HSE gives a silver-on-tin antisite defect in SnAg2GeS4 (space group Pmn21) a (−/3−) CTL above the VBM of 1.96 eV and a (−/3−) CTL below the CBM of 0.23 eV.
HSE gives an arsenic-site vacancy in chalcopyrite SnBeAs2 a (+/0) CTL above the VBM of 0.35 eV, a donor ionization energy (+/0) of 0.98 eV, an acceptor ionization energy (0/−) of 0.73 eV and a (0/−) CTL below the CBM of 0.60 eV.
r2SCAN with HSE06 band edges predicts that Cr on Li's site in Rb2Li14Pb3O14 (space group Immm) (site 8l at 0 0.35 0.27) (remark: further charges may be stable) has a (4+/3+) CTL above the VBM of 0.43 eV.
r2SCAN with HSE06 band edges gives a manganese substitutional on tin in ilmenite-type magnesium metastannate a (2+/+) CTL above the VBM of 0.40 eV.
HSE predicts that a magnesium substitutional on aluminum complexed with a magnesium substitutional on aluminum in rhombohedral perovskite lanthanum aluminate (remark: the host may rearrange around Mg_Al–Mg_Al(+2); the host may rearrange around Mg_Al–Mg_Al(+1); a level of Mg_Al–Mg_Al may be missing) has a (2+/+) CTL above the VBM of 0.18 eV and a (2+/+) CTL below the CBM of 5.28 eV.
r2SCAN with HSE06 band edges predicts that a tungsten substitutional on zirconium in polar orthorhombic zirconia (remark: further charges may be stable) has a (2+/+) CTL above the VBM of 3.24 eV, a (2+/+) CTL below the CBM of 2.25 eV, a (+/0) CTL above the VBM of 3.53 eV, a donor ionization energy (+/0) of 1.97 eV, an acceptor ionization energy (0/−) of 4.71 eV and a (0/−) CTL below the CBM of 0.79 eV.
DD-RSH-CAM predicts that a tellurium-site vacancy in Ga2Cu2Te3S (space group C2) (crystallographic site 2a located at 0, 0.73, 0) (remark: further charges may be stable) has a (2+/0) CTL above the VBM of 0.18 eV, a (2+/0) CTL below the CBM of 1.62 eV, an acceptor ionization energy (0/−) of 1.28 eV and a (0/−) CTL below the CBM of 0.52 eV.
r2SCAN with HSE06 band edges predicts that an indium-site vacancy in double perovskite NbInSr2O6 (space group P21/c) has a (3+/2+) CTL above the VBM of 1.09 eV, a (3+/2+) CTL below the CBM of 4.19 eV, a (2+/+) CTL above the VBM of 1.17 eV, a (2+/+) CTL below the CBM of 4.11 eV, a (+/0) CTL above the VBM of 1.41 eV and a donor ionization energy (+/0) of 3.86 eV.
r2SCAN with HSE06 band edges predicts that C on O's site in Ge2ON2 (space group Cmc21) has a (4+/3+) CTL above the VBM of 0.14 eV, a (3+/2+) CTL above the VBM of 0.53 eV and a (0/−) CTL below the CBM of 0.73 eV.
HSE predicts that Tb on Ag's site in AgCu2PSe4 (space group I-42m) (remark: further charges may be stable; 4f levels left out) has a (2+/+) CTL above the VBM of 0.67 eV, a (2+/+) CTL below the CBM of 0.58 eV, a (+/0) CTL above the VBM of 0.69 eV and a donor ionization energy (+/0) of 0.56 eV.
HSE predicts that a vanadium substitutional on copper in AlCdCuTe3 (space group Cm) has a (+/0) CTL above the VBM of 1.17 eV and a donor ionization energy (+/0) of 0.34 eV.
r2SCAN with HSE06 band edges predicts that a cobalt substitutional on calcium in CaSrNF (space group R3m) has a (3+/2+) CTL above the VBM of 0.47 eV.
HSE gives the rubidium self-interstitial in Tl2Rb3I5 (space group C2/m) (remark: further charges may be stable) a (+/0) CTL above the VBM of 2.43 eV and a donor ionization energy (+/0) of 1.37 eV.
r2SCAN+rVV10 with HSE06 band edges predicts that a manganese substitutional on scandium in ScSr3P3 (space group P21/c) (remark: further charges may be stable) has a (+/0) CTL above the VBM of 0.68 eV, a donor ionization energy (+/0) of 1.67 eV, an acceptor ionization energy (0/−) of 1.06 eV and a (0/−) CTL below the CBM of 1.29 eV.
HSE predicts that a tellurium-on-antimony antisite defect in BiSb7Te12 (space group C2/m) (Wyckoff 4i, at 0.39 0 0.19 in direct coordinates) (remark: further charges may be stable) has a (+/−) CTL above the VBM of 0.22 eV and a (+/−) CTL below the CBM of 0.26 eV.
DD-RSH-CAM gives a selenium-site vacancy in SnPtSe (space group Pca21) (remark: further charges may be stable) a (2+/0) CTL above the VBM of 0.26 eV and a (2+/0) CTL below the CBM of 0.20 eV.
r2SCAN with HSE06 band edges gives an aluminum-on-nitrogen antisite defect in Al11O15N (space group P1) a (4+/3+) CTL above the VBM of 4.11 eV, a (3+/+) CTL below the CBM of 1.20 eV and a donor ionization energy (+/0) of 1.02 eV.
HSE predicts that a copper substitutional on gallium in Ga2O3 glass (avg. over sites) (remark: this method failed its lab check; a learned potential made the glass) has an acceptor ionization energy (0/−) of 1.50 eV and a (0/−) CTL below the CBM of 2.25 eV.
DD-RSH-CAM gives a selenium-site vacancy in Rh2ZnSe4 (space group Fd-3m) a (2+/+) CTL above the VBM of 0.14 eV, a (2+/+) CTL below the CBM of 1.22 eV, a (−/2−) CTL above the VBM of 1.31 eV and a (−/2−) CTL below the CBM of 0.04 eV.
HSE gives a tungsten-on-selenium antisite defect in 3R-tungsten diselenide (crystallographic site 3a located at 0, 0, 0.42) a (2+/+) CTL above the VBM of 0.15 eV, a (2+/+) CTL below the CBM of 1.39 eV, a (+/0) CTL above the VBM of 0.68 eV, a donor ionization energy (+/0) of 0.86 eV, an acceptor ionization energy (0/−) of 1.04 eV and a (0/−) CTL below the CBM of 0.50 eV.
HSE predicts that a molybdenum-site vacancy in Mo2Se3S (space group P3m1) (Wyck. 1b, frac. coords. 1/3 2/3 0.49) has a (+/0) CTL above the VBM of 0.16 eV.
HSE predicts that a gallium-site vacancy in GaLiSi2O6 clinopyroxene (space group C2/c) (remark: The perfect crystal gains by a distortion that a defect or a carrier set off in another calculation, so it is probably unstable at 0 K, and these numbers are for the undistorted form) has a (+/0) CTL above the VBM of 1.64 eV.
HSE predicts that a fluorine substitutional on sulfur in 1T-platinum disulfide (space group P-3m1) has a (+/0) CTL above the VBM of 0.47 eV, a donor ionization energy (+/0) of 0.75 eV, an acceptor ionization energy (0/−) of 0.95 eV and a (0/−) CTL below the CBM of 0.27 eV.
HSE predicts that the sulfur self-interstitial in herzenbergite (tin monosulfide) (remark: further charges may be stable) has a (0/2−) CTL above the VBM of 1.07 eV and a (0/2−) CTL below the CBM of 0.11 eV.